Computed values

According to r2SCAN+D3(BJ)-ATM, orthorhombic strontium cadmium arsenide Sr2CdAs2 [Cmc21] has a calculated band-gap energy of 1.0 eV.
According to HSE06+D3, a two-dimensional structure of trigonal Li2TeCl6 [P-31m] (1-layer slab) has a calculated band-gap energy of 3.9 eV.
At the PBEsol level, the (100) orthorhombic intermetallic Sr3Al2Sn2 surface [Immm] (8.9 Å slab) shows a calculated band-gap energy of 0.0 eV.
According to HSE06, trigonal Ba3As2S8 [P-3m1] has a calculated band-gap energy of 2.4 eV.
At the r²SCAN level, the (010) monoclinic InGa2BAs4 surface [Cm] (5.9 Å slab) shows a calculated band-gap energy of 0.3 eV.
At the r2SCAN-L level, TiRh2 [Pnma] shows a calculated band-gap energy of 0.0 eV.
According to r²SCAN, the (100) orthorhombic tantalum ruthenium arsenide Ta2Ru5As surface [Pbam] (13.5 Å slab) has a calculated band-gap energy of 0.0 eV.
According to PBEsol+DMFT, monoclinic Cr2Ga2Se5S [Cm] has a calculated band-gap energy of 1.0 eV.
At the HSE06 level, the (010) monoclinic Hg2Zn2S3Se surface [Cm] (10.0 Å slab) shows a calculated band-gap energy of 2.2 eV.
According to HSE06, a (111) film of TiAl3 (about 11 Å thick, with Co for the outermost Al) has a calculated band-gap energy of 0.0 eV.
According to HSE06, KTl2F7 [Cmmm] has a calculated band-gap energy of 3.9 eV.
At the PBEsol level, triclinic gold indium telluride AuInTe4 [P-1] shows a calculated band-gap energy of 0.0 eV.
According to HISS, orthorhombic intermetallic RuBiPb [Fdd2] has a calculated band-gap energy of 0.0 eV.
According to HSE06, orthorhombic strontium nickel ruthenium germanide Sr2NiRu3Ge4 [C222] has a calculated band-gap energy of 0.0 eV.
At the r2SCAN+rVV10 level, monoclinic lithium cadmium cobalt nitride Li2CdCoN2 [Cm] (remark: doubtful: a missing or small moment may come from starting with too little spin, or none) shows a calculated band-gap energy of 0.0 eV.
At the HSE06 level, the (11-20) trigonal Sn3SeTe2 surface [P-3m1] (6.5 Å slab) shows a calculated band-gap energy of 0.0 eV.
At the r²SCAN level, the (110) cubic intermetallic MgPtCuIn surface [F-43m] (9.0 Å slab) shows a calculated band-gap energy of 0.0 eV.
At the HISS level, a two-dimensional structure of monoclinic magnesium manganese chloride MgMn2Cl6 [C2/m] (1-layer slab) (remark: not the ground state) shows a calculated band-gap energy of 5.8 eV.
At the HSE12s level, the (010) surface of Cd4HgS3Se2 [R3m] (8.4 Å film) shows a calculated band-gap energy of 2.3 eV.
According to HSE06, the (100) tetragonal silver copper aluminum telluride AgCuAl2Te4 surface [I-42m] (15.2 Å slab) has a calculated band-gap energy of 1.3 eV.
At the AM05 level, Y3ScIn4 [P4/mmm] shows a calculated band-gap energy of 0.0 eV.
At the HSE12s level, the (010) monoclinic yttrium tungsten nitride YWN3 surface [C2/m] (5.3 Å slab) shows a calculated band-gap energy of 1.4 eV.
At the HSE06 level, the (11-20) hexagonal calcium nickel silicide CaNiSi2 surface [P63/mmc] (9.6 Å slab) shows a calculated band-gap energy of 0.0 eV.
According to r2SCAN+D3(BJ), the (010) monoclinic RbHS surface [P21/m] (5.0 Å slab) has a calculated band-gap energy of 3.6 eV.
According to HISS, the (101) tetragonal intermetallic MgMo4Ir5 surface [P4/mmm] (11.0 Å slab) has a calculated band-gap energy of 0.0 eV.
At the PBEsol level, monoclinic intermetallic Sc4Ni3Sn [C2/m] shows a calculated band-gap energy of 0.0 eV.
At the TM level, the (010) monoclinic calcium bismuth oxide CaBiO3 surface [P21/c] (9.0 Å slab) shows a calculated band-gap energy of 1.2 eV.
At the HSE06 level, orthorhombic cesium potassium telluride CsKTe3 [Cmc21] shows a calculated band-gap energy of 1.3 eV.
At the HISS level, the (110) surface of MgRh5Zn4 [P4/mmm] (6.4 Å film) shows a calculated band-gap energy of 0.0 eV.
According to HSEsol, monoclinic lanthanum yttrium lutetium oxide La3YLu4O12 [Pm] has a calculated band-gap energy of 6.3 eV.
At the r2SCAN+SOC level, the (10-10) hexagonal intermetallic CaIrSn surface [P-62m] (18.6 Å slab) shows a calculated band-gap energy of 0.0 eV.
According to HSE06, In6Te2SeS12 [I4/m] has a calculated band-gap energy of 2.4 eV.